{"formula": "U₂BaO₇", "sg": "I4₁/amd", "xc": "r²SCAN shifted to the HSE06 gap", "E_onset (direct absorption, α = 1/μm) [eV]": 4.27, "computed excess of the optical onset over the energy gap [eV]": 0.25, "E_onset (direct absorption, α = 10/μm) [eV]": 4.46, "coefficient of direct absorption for 589 nm light [per μm]": 0.00, "theoretical maximum power conversion efficiency of a 0.5 μm thick solar cell from direct absorption [%]": 0.0}
{"formula": "Co₂CuF₆", "sg": "P4₂/mnm", "xc": "r²SCAN+U", "energy above hull (E_hull) [meV atom⁻¹]": 15, "crystallographic density Dx [g/cm3]": 4.76}
{"formula": "IrAuS₂", "sg": "P6₃/mmc", "xc": "r²SCAN", "m* of holes parallel to the (001) plane [mₑ]": 1.2, "mh* along c [mₑ]": 0.39}
{"formula": "URb₂GeTe₄", "sg": "P2/m", "xc": "r²SCAN+rVV10", "magnitude of ms(U) with SOC [Bohr magnetons]": 2.02}
{"formula": "ScPO₄", "sg": "Cmcm", "xc": "r²SCAN", "me* along c [mₑ]": 1.0, "electron effective mass along a [mₑ]": 1.5, "b-axis electron effective mass [mₑ]": 2.5}
{"formula": "AlNb₂Ta₈", "sg": "P-1", "xc": "r²SCAN", "bulk modulus B [GPa]": 188}
{"formula": "Co₂LaGe₂", "sg": "I4/mmm", "xc": "r²SCAN", "shear modulus G [GPa]": 64.6, "Young's modulus [GPa]": 161, "Poisson's coefficient ν": 0.24, "crystallographic density Dx [g/cm3]": 7.70, "K [GPa]": 104, "universal anisotropy index (5G_V/GR + KV/KR − 6)": 0.32}
{"formula": "PtIrRh₄Ni₂", "sg": "P4/mmm", "xc": "r²SCAN", "volume dependence of the magnetic moment, ∂ln m/∂ln V": 4.12, "K [GPa]": 254}